Calculated properties

BaRu₂Ge₂(010) surface in No. 70 (thickness t = 15.7 Å) was studied in r²SCAN, where its D(E) averaged from about 0.2 eV below to about 0.2 eV above EF equals 0.514 states/eV per atom.
Cd2Si2PAs3 in C2 was studied in DFT-LDA, where its V/N equals 22.5 A^3/atom.
In₂Al₂PSb₃(010) surface in No. 8 (thickness t = 6.6 Å) was studied in HSEsol, where its calculated energy band gap equals 0.75 eV.
Within r²SCAN, VRu₂Zn in No. 225 is found to have an a of 5.962 angstrom.
Within r²SCAN, Te substituting for P in Ta4CoP in I422 (1 in 4) is found to have a D(E) averaged from about 0.4 eV below to about 0.4 eV above EF of 0.566 states/eV per atom.
Within r²SCAN, PrZnSbO in No. 129 (remark: doubtful: the cell isn't fully relaxed) is found to have a maximum site-projected spin moment of 1.913 μ_B.
TiPt₃S₃Te₅ in No. 8 was studied in r2SCAN+D3(BJ), where its D(E) averaged from about 0.4 eV below to about 0.4 eV above EF equals 0.230 states/eV per atom.
La on the Sr site (LaSr) in SrCa₂Cu₂ in No. 127 (on 1 of 6 sublattice sites) was studied in GGA-PBEsol, where its substitution energy E_sub equals -0.07 eV.
Within r2SCAN50, In₃GaAl₄SbAs₇ in No. 6 (remark: doubtful: it includes the strain energy of another functional's geometry) is found to have an alloy formation enthalpy from the Pm parent compounds In₃GaAl₄Sb₈ and In₃GaAl₄As₈ of 28.03 meV/atom.
Cu₄Al₄TeSe₃S₄ in No. 1 was studied in r²SCAN, where its alloy formation enthalpy from the P-4 parent compounds CuAlSeS and CuAlTeS equals 5.045 meV/atom.
IrNiGe₂Si₂ in No. 166 was studied in GGA-PBEsol, where its D(E) averaged from about 0.4 eV below to about 0.4 eV above EF equals 0.322 states/eV per atom.
Ga on the Al site (GaAl) (next to 11 Al, 2 Cu, 1 Ir and 1 Ru) in RuIrCu₂Al₈ in No. 21 (on 1 of 24 sublattice sites) was studied in PET-OMat-S (machine-learned potential), where its substitution energy E_sub equals 0.27 eV.
TaS₂H in No. 160 was studied in HSE06+D3, where its V/N equals 15.1 A^3/atom.
A sheet of In2SeS in Imm2 (1 layer) was studied in HISS, where its electron band mass equals 0.22 m₀.
Within v2-sregTM, the neutral Ag vacancy (Vac_Ag) (2-fold site) in Ag₃VF₈ in No. 21 (36-atom simulation cell) is found to have a D(E) averaged from about 0.4 eV below to about 0.4 eV above EF of 0.405 states/eV per atom, a spin polarisation near the Fermi level of -30.60 %, a M_tot per cell of 0.987 μ_B and a maximum site-projected spin moment of 0.162 μ_B.
ordered Mg₀.₅Zn₀.₅S(001) surface in No. 62 (thickness t = 13.7 Å) was studied in HSE, where its electron affinity χ equals 3.06 eV.
CaYPt2 in P4/mmm was studied in r2SCAN+SOC, where its formation energy equals -1.10 eV atom⁻¹.
Within GGA-PBEsol, a film, in (001) orientation, of Ra₂AuO₃ (~13 Å thick, indexed on the ordered crystal's axes) is found to have an E_vac − EF of 1.50 eV.
Within HSE, a 2D sheet of LaAt₃ is found to have a calculated largest spacing between adjacent energy levels near the Fermi level of 2.691 eV and a calculated occupied-unoccupied gap of 2.691 eV.
Mg₂GeO₄(010) surface in No. 55 (thickness t = 4.5 Å) was studied in HSE06+BSE, where its binding energy of the lowest Q = 0 exciton equals 1.673 eV and its optical gap (lowest bright exciton) equals 2.869 eV.
Within SCAN+rVV10, PbGe₅SSe₅ in No. 6 is found to have a V/N of 23.4 A^3/atom.
Within GGA-PBEsol, Au6CuAl2 in Fmmm is found to have a D(E) averaged from about 0.4 eV below to about 0.4 eV above EF of 0.301 states/eV per atom.
RbK₂SnSb₃(010) surface in No. 8 (thickness t = 4.3 Å) was studied in HISS+SOC, where its ionization energy equals 3.31 eV.
LaCu2GeSi in I4mm was studied in r²SCAN, where its a equals 4.179 angstrom and its lattice constant c equals 10.04 angstrom.
Within GGA-PBEsol, a neutral Co vacancy in CrCoPt2 in P4/mmm (32-atom cell) (remark: doubtful) is found to have a mean radial displacement of the defect's first coordination shell (positive outward) of -0.011 angstrom and a maximum host-atom displacement of 0.018 angstrom.
Ta₂Cr in No. 139 was studied in r2SCAN+rVV10, where its D(E) averaged from about 0.4 eV below to about 0.4 eV above EF equals 1.057 states/eV per atom.
MgSc₂Co(110) surface in No. 123 (thickness t = 6.6 Å) was studied in GGA-PBEsol, where its E_vac − EF equals 3.57 eV.
Within HSE, PbFCl-type BaFCl is found to have a calculated smallest valence-to-conduction band gap at the same k-point of 6.754 eV.
The neutral N vacancy (VN) in SrLaRh₂N₂ in No. 115 (24-atom supercell, referenced to the pure elements) was studied in vdW-DF-cx (remark: doubtful: it includes the strain energy of another functional's geometry), where its formation energy E_f equals 3.66 eV.
Within GGA-PBEsol, ordered In₀.₅Ga₀.₅As(100) surface in No. 115 (thickness t = 10.4 Å) is found to have an electron affinity χ of 4.17 eV.
Within PET-OMat-S (machine-learned potential), the (11-20) surface of Cr2HfVN4 in R3m (7.6 Å film) is found to have a surface energy per unit area of 1.86 J m⁻².
Within HSE03, the (311) surface of L12 FePd3 in Pm-3m (4.6 Å film) (remark: doubtful: the cells may be in different spin or electronic states, so their differences needn't come from the stated change) is found to have an E_vac − EF of 4.70 eV.